- underdense amorphous InGaZnO₄ of density 4.75 g/cm³, O atom (of those within 4 Å) whose 1s level changes most at an O vacancy (charge 0): LAK with a full core hole on r²SCAN geometries (remark: such values missed their lab check; a learned potential made the glass; some sites aren't minima in HSE06; some sites include a lasting rearrangement of the glass) O K-edge XAS onset energy averaged over 32 sites (at a cross section of 0.25 Mb, broadened by 1 eV, aligned to the experimental ZnO peak) 531.29 eV, O K-edge XANES onset energy (minimum across 32 sites, 0.25 Mb cross-section criterion, 1 eV broadening, energy scale aligned with the measured ZnO peak) 530.21 eV, maximum O K-edge absorption onset over 32 sites (cross-section threshold 0.25 Mb, 1 eV broadening, calibrated to the measured ZnO peak) 532.47 eV, O K-edge onset std. dev. (1σ, 32 sites) 0.48 eV, O K-edge XANES onset at 0.25 Mb (mean of the 5 sites with 2 In and 1 Ga nearest neighbours, broadened by 1 eV, energy scale aligned to the measured ZnO peak) 531.50 eV, O K-edge XANES onset at 0.25 Mb (mean of the 5 sites with 2 In and 1 Zn nearest neighbours, broadened by 1 eV, energy scale aligned to the measured ZnO peak) 530.86 eV
- amorphous In-Ga-Zn-O (In:Ga:Zn = 5:1:6), O atom (neighbours Ga at 1.86 Å (which has 3 O), Zn at 1.96 Å (4 O), Zn at 2.02 Å (5 O), Zn at 2.03 Å (5 O); 2.9 Å from the defect) at an O vacancy (charge 0; the missing O was bonded to 1 In, 1 Ga and 2 Zn; nearest metals Ga at 1.4 Å, Zn at 1.6 Å, Zn at 1.7 Å, In at 2.7 Å and Zn at 3.3 Å), 1 eV broadening, energy scale calibrated to ZnO's measured peak: r²SCAN with a full core hole (remark: such values missed their lab check; a learned potential made the glass) O K-edge absorption onset at a cross section of 0.25 Mb 532.33 eV, center of mass of the O K-edge XAS spectrum between 528 and 548 eV 538.64 eV, photon energy at the only peak of the oxygen K-edge X-ray absorption spectrum 536.3 eV
- amorphous InZnO_x (In/Zn = 1/1), O atom (neighbours Zn at 2.03 Å (which has 4 O), In at 2.12 Å (6 O), In at 2.12 Å (5 O), In at 2.54 Å (5 O)), defect-free, quenched sample 5, 1 eV broadening, energy scale calibrated to ZnO's measured peak: r²SCAN with half a core hole (remark: such values missed their lab check; a learned potential made the glass) O K-edge absorption onset at a cross section of 0.25 Mb 531.12 eV, center of mass of the O K-edge XAS spectrum between 528 and 548 eV 538.53 eV, E_peak (O K-edge XAS, peak 1 of 3) 533.5 eV, O K-edge absorption peak energy (2nd of 3 peaks) 538.5 eV, O K-edge XANES peak position (peak 3 of 3) 541.9 eV
- amorphous In-Ga-Zn oxide (In:Ga:Zn = 10:1:1), random O atom, defect-free: LAK with a full core hole on r²SCAN geometries (remark: such values missed their lab check; a learned potential made the glass) O K-edge XAS onset energy averaged over 56 sites (at a cross section of 0.25 Mb, broadened by 1 eV, aligned to the experimental ZnO peak) 531.47 eV, O K-edge XANES onset energy (minimum across 56 sites, 0.25 Mb cross-section criterion, 1 eV broadening, energy scale aligned with the measured ZnO peak) 530.81 eV, maximum O K-edge absorption onset over 56 sites (cross-section threshold 0.25 Mb, 1 eV broadening, calibrated to the measured ZnO peak) 532.30 eV, O K-edge onset std. dev. (1σ, 56 sites) 0.39 eV, O K-edge XANES onset at 0.25 Mb (mean of the 5 sites with 2 In and 1 Ga nearest neighbours, broadened by 1 eV, energy scale aligned to the measured ZnO peak) 531.52 eV, O K-edge XANES onset at 0.25 Mb (mean of the 3 sites with 2 In and 1 Zn nearest neighbours, broadened by 1 eV, energy scale aligned to the measured ZnO peak) 530.99 eV